First-principles data

When the (01-12) surface of NiF3 (R-3) (ending in F over 2 F) is calculated with r2SCAN+U, the displacement of surface fluorine atoms away from the middle of the slab is 0.02 Å.

We ran r2SCAN meta-GGA on the Na3Ca3InP4(11-20) surface (P6_3mc) (top layer Na (out of NaCa), then P, Ca (out of NaCa) and NaCaInP2) and found that its mean of the two principal surface stresses (tension positive) is -0.1 N/m.

When the (11-1) surface of petedunnite (CaZnSi2O6) (C2/c) (ending in CaO over SiO) is calculated with r2SCAN meta-GGA, the displacement of surface oxygen atoms away from the middle of the slab is -0.06 Å and the displacement of surface calcium atoms away from the middle of the slab is -0.22 Å.

We ran r2SCAN+rVV10 on the Bi10Te3(10-11) surface (R-3m) (top layer Te, then Bi and Bi) and found that its surface energy σ is 0.5 J/m^2.

When the TaAs2(20-1) surface (C2/m) (top layer As, then As and Ta) is calculated with r2SCAN meta-GGA, the work function Φ is 5.1 eV.

We ran r2SCAN meta-GGA on the AlCr5Se8(111) surface (F-43m) (top layer a half-occupied layer of Cr, then Al, from the bulk band edges) and found that its valence band maximum below the vacuum level is 5.0 eV.

When the cubic BaPtAs(110) surface (top layer Ba, then BaPtAs) is calculated with r2SCAN+rVV10, the work function Φ is 2.1 eV.

When the CaPdPtGe2(100) surface (P4/nmm) (top layer CaPdPtGe2, then CaPdPtGe2) is calculated with r2SCAN meta-GGA, the displacement of surface calcium atoms away from the middle of the slab is -0.23 Å, the displacement of surface palladium atoms away from the middle of the slab is -0.48 Å and the displacement of surface platinum atoms away from the middle of the slab is -0.04 Å.

When the CaAuSn(001) surface (Imm2) (top layer a half-occupied layer of Ca, then Ca and 2 Sn) is calculated with r2SCAN meta-GGA, the work function Φ is 2.6 eV.

We ran r2SCAN meta-GGA on a statistically disordered mixed crystal of Gd2TiSnO7 (Fd-3m) and found that its heat of mixing is 5.4 meV/atom, its regular-solution coefficient of the mixing energy is 0.119 eV per shared site, its net spin magnetic moment per atom is 0.00 Bohr magnetons per atom, its theoretical density is 7.14 g/cc and its excess volume over the linear Vegard interpolation between end members is 0.2 %.

When the K6Pb2O5(203) surface (P-1) (top layer Pb (out of PbO), then a half-occupied layer of K12Pb2O8, O (out of PbO) and PbO, from the bulk band edges) is calculated with HSE06 hybrid DFT, the valence band maximum below the vacuum level is 3.8 eV.

When the (103) surface of Ba2CaCu2HgO6 (P4/mmm) (ending in O over O and Ba, from the bulk band edges) is calculated with HSE06 hybrid DFT, the valence band maximum below the vacuum level is 4.8 eV.

We ran r2SCAN meta-GGA on a self-trapped hole (STH) in Cd2SnSiP4 (I-4) (remark: no self-trapped carrier was found) and found that its polaron self-trapping energy is 0.00 eV.

We ran r2SCAN meta-GGA on the (100) surface of Pd5TlAs (P4/mmm) (ending in half a plane of Pd2Tl over Pd3As) and found that its displacement of surface palladium atoms away from the middle of the slab is -0.20 Å and its displacement of surface thallium atoms away from the middle of the slab is 0.09 Å.

We ran HSE06 hybrid DFT on the (100) surface of RbBa4Sb3O (I4/mcm) (ending in 2 Ba over Sb, from the bulk band edges) and found that its valence band maximum below the vacuum level is 2.6 eV.

When lithium on the indium site in Li4InAsO6 (C2) is calculated with r2SCAN with HSE06 band edges, the 300 K emission peak width (FWHM) for capture of a CBM electron by the -1 charge state is 0.80 eV.

We ran r2SCAN meta-GGA on the YCu3O4(110) surface (Pm-3n) (top layer CuO2, then Cu and, on the other side, top layer Cu, then YO2) and found that its mean surface energy γ is 1.10 J/m^2 and its directionally averaged mean tensile surface stress f is 0.4 N/m.

We ran HSE06 hybrid DFT on Sc2Se5O13 (P-1) and found that its theoretical energy band gap of an isolated layer is 4.63 eV.

When the (110) surface of CuZr2S4 (Fd-3m) (ending in ZrS2 over CuZrS2) is calculated with r2SCAN meta-GGA, the work function Φ is 4.7 eV.

We ran HSE06 hybrid DFT on Se vacancy in MgZnTeSe (R3m) and found that its E(0/2+) - E_VBM is 0.86 eV, its E_CBM - E(0/2+) is 1.68 eV, its E(1−/0) - E_VBM is 2.31 eV and its E_CBM - E(1−/0) is 0.22 eV.

When a statistically disordered mixed crystal of GaxCu1−xN (x = 0.938) (P6_3mc) is calculated with r2SCAN meta-GGA, the heat of mixing is 27.6 meV/atom, the regular-solution coefficient of the mixing energy is 0.941 eV per shared site, the net spin magnetic moment per atom is 0.06 Bohr magnetons per atom, the theoretical density is 6.09 g/cc and the excess volume over the linear Vegard interpolation between end members is 0.4 %.

We ran r2SCAN with HSE06 band edges on germanium replacing arsenic in PtSi3As2 (P1) (1a site (0.44, 0.69, 0.31), most favorable growth conditions for the defect) and found that its formation energy (E_F = E_g/2) is 0.49 eV.

We ran r2SCAN meta-GGA on the β1-NiZn(001) surface (P4/mmm) (top layer a half-occupied layer of Zn, then Ni) and found that its mean of the two principal surface stresses (tension positive) is 1.7 N/m.

When the barite-type BaBeF4(100) surface (top layer Ba, then F) is calculated with r2SCAN meta-GGA, the occupied surface-state level above the bulk VBM is 0.36 eV and the mean of the two principal surface stresses (tension positive) is 0.0 N/m.